Computed values

r2SCAN+rVV10 predicts that the band of the C-C stretch of CH bonded to two C (mixed with the bend of CH bonded to two C; the highest in wavenumber of 3 such; 2 modes per cell) at the reacting site after the step O-H* + SiPh(OMe)3 → O-SiPh(OMe)2* + MeOH on surface-hydroxylated α-Al2O3(0001) with bridge-bonded OH at an areal density of 15.3 nm⁻² (slab model with a cell area of 1.4 nm²) (remark: such values missed their lab check in r2SCAN+rVV10; the product may have lower forms) has a harmonic frequency ω of the band's lowest-frequency mode of 1602 1/cm and a maximum harmonic wavenumber among the band's modes of 1623 1/cm. optB88-vdW//rev-vdW-DF2 predicts that a SiH3SiH2SiH2 adsorbate on Si-terminated NbSi2(10-12) bearing 9.1 Cl atoms nm⁻² (periodic surface cell of 1.53 square nanometres) (remark: the same calculation in rev-vdW-DF2 missed its lab check on clean surfaces; the surface itself rearranges; the layer rearranges into a higher form than its reference, and a lower one may exist; the layer has a lower arrangement that the search missed; the search may have missed a lower arrangement of the layer; may include a further rebuilding of the surface) has a formation energy w.r.t. SiH4(g) + H2(g) of -0.92 eV. r2SCAN on r2SCAN+rVV10 geometries gives an O atom (bonded to 3 Ir of the surface) of the adsorbed product of the step MoO2Cl2 → MoOCl2* + O* on clean Ir(111) (at a coverage of 0.98/nm²) (remark: the product may have lower forms) a Bader effective charge of oxygen in the ground state of -0.77 e, a final-state partial charge on O from Bader analysis, including the charge of the core hole of -0.62 e and an extra electrons in the adsorbate's Bader volumes with the core hole relative to the ground state (overestimate of charge transfer) of 0.87. r2SCAN+rVV10 predicts that an N atom (bonded to 2 C and Zr, and to Ga of the surface) of intact adsorbed ZrCp(NMe2)3 on bare GaAs (110) substrate (at a coverage of 0.74/nm²) has a r(N-C) of 1.47 angstrom, a r(N-Zr) of 2.38 angstrom, an adsorbate–substrate bond distance d(N–Ga) of 2.02 angstrom and a Δz above the uppermost heavy atom of the adsorbate-free surface of 1.7 angstrom. CCSD(T)//ωB97X-D3(BJ) gives the gas-phase dissociative electron attachment e⁻ + LaCl2(OSiMe3) → LaCl2 + OSiMe3⁻ (remark: not checked against measurements) a 0 K thermochemical limit for the reaction of 2.82 eV. DD-PBE0 on HSE06 geometries predicts that Ga on In's site next to Mo on In's site in bixbyite In2O3 (space group Ia-3) (charge +1, spin 1, on the In site with 6 O at a mean 2.18 Å and the In site with 6 O at a mean 2.19 Å, about C1 symmetry, nucleus: In with 6 O at 2.13 to 2.26 Å, 3.38 Å from the atom with the most spin) has a ¹¹⁵In nuclear quadrupole coupling constant of 127 MHz and a Voronoi spin population of the atom of 0.009 electrons. optB88-vdW//rev-vdW-DF2 predicts that CH3C adsorbed on Rh(100) (remark: the same calculation in rev-vdW-DF2 missed its lab check) has a formation energy w.r.t. CH4(g) + H2(g) of 0.83 eV. r2SCAN gives an O atom (bonded to 3 In and 1 Ga; to 2 In and 1 Ga without the defect; 3.69 Å from the defect) at interstitial H (charge +1; as a hydroxyl; nearest metals In at 2.3 Å, Ga at 2.4 Å, Ga at 2.7 Å, In at 3.0 Å and In at 3.2 Å) in amorphous In-Ga mixed oxide with a molar In-to-Ga ratio of 2:1 (remark: not checked against measurements; a learned potential made the glass; without the cell's charged background, about 0.2 eV higher per unit of positive charge; with the core hole its sign may differ) a ΔEB(O 1s, initial state) with respect to the pristine-film O average of 0.40 eV and an O 1s binding energy shift in the initial-state approximation, relative to the same atom without the defect of 0.47 eV. r2SCAN gives a Ga dangling bond (backed by three N) near the interface of SiO2 on the polar faces of GaN (0.7 Å into the GaN from interface 1, the Ga face, (0001), of GaN against SiO2, total charge 0, reaction: among the atoms of Ga-F + H2O, a step that breaks Ga-F, Ga-O and Ga-O and forms Ga-O, Ga-O and Ga-F) (remark: one path at one site in one model; a more direct path may be much lower; not checked against measurements) a relative energy of the transition structure (zero: neutral passivated defect alone + gaseous H2O) of 0.02 eV. r2SCAN predicts that a Ga atom (with a share of the trapped electrons; neighbours O at 1.86, 1.94, 1.98 and 2.26 Å; nearest metal Ga at 2.53 Å; 1.81 Å from the defect) at an O vacancy with one H 3.0 Å away (charge -1; as H on metal; the missing O was bonded to 3 Ga; the metals nearest to the vacant site are Ga at 1.5 Å, Ga at 1.8 Å, Ga at 2.3 Å, Ga at 3.2 Å and Ga at 3.5 Å) in amorphous-phase Ga2O3 (remark: a learned potential made the glass; metals trap two of the electrons) has a change in s-orbital occupation in the atomic sphere relative to the same atom in the defect-free structure of 0.08. DD-PBE0 on HSE06 geometries predicts that a Hg_Si center in α-quartz SiO2 (space group P3221) (charge +1, spin 3/2, about C1 symmetry, nucleus: O with 1 Si at 1.69 Å and 1 Hg at 1.98 Å, 2.99 Å from the atom with the most spin) (remark: a lower, rearranged state exists; the ground state is unsure) has an isotropic hyperfine interaction with the oxygen-17 nucleus of -22.5 MHz, an anisotropic ¹⁷O hyperfine coupling constant b (A∥ = a + 2b) of -43.7 MHz, a ¹⁷O quadrupolar coupling constant CQ of -13.2 MHz and a Voronoi spin population of the atom of 0.860 electrons. HSE06 gives the Va_O–La_Zr pair in monoclinic ZrO2 (charge +2, spin 1/2, on the O site with 3 Zr at a mean 2.09 Å, about C1 symmetry, nucleus: O with 3 Zr at 2.15 to 2.62 Å and 1 O at 2.43 Å, with the most spin) an isotropic hyperfine interaction with the oxygen-17 nucleus of -48.7 MHz, an anisotropic ¹⁷O hyperfine coupling constant b (A∥ = a + 2b) of -116 MHz, a ¹⁷O quadrupolar coupling constant CQ of -12.4 MHz, an asymmetry parameter of the electric-field-gradient (EFG) tensor of 0.11, a Voronoi spin population of the atom of 0.768 electrons and a s-orbital spin population in the atom's PAW sphere of 0.012 electrons.